Computed values

Within r2SCAN, LaNbSn2 (Cmcm) is found to have a volume of 26.0 Å³ per atom.
Cd3SnP2S2 (Pmc21) was studied in r2SCAN+rVV10, where its volume equals 25.1 Å³ per atom.
Within r2SCAN, LiMnAs (F-43m) is found to have a bulk modulus of 55 GPa.
NaIn3 (Pnma) was studied in r2SCAN, where its volume equals 26.7 Å³ per atom.